Simulation summary

## monoclinic SnSiO4 (P2, #3)
HSE06@PBE results
calculated bandgap energy: 4.42 eV

## trigonal Ti2SnS6 (P-3m1, #164), bismuth on the sulfur site (site 1 of 3), with 16.7% bismuth
MS2 results
remark: doubtful
cell spin magnetic moment: 0.144 Bohr magnetons
maximum local spin moment: 0.103 Bohr magnetons